DFT results

| crystal | system | functional | mean bond length from Sb to the ligand's carboxyl O [Å] | mean bond length from Sb to hydroxide [Å] | number of hydrogen bonds donated to the outer waters | number of hydrogen bonds accepted from the outer waters |
|---|---|---|---|---|---|---|
| [Sb(C2H3O2)(OH)3]⁻(aq) | seesaw, singlet, ligand bound by 1 carboxyl O; ligand, in any protonation state: acetate | B3LYP-D4/C-PCM with 12 explicit outer waters | 2.578 | 2.036 | 2 | 7 |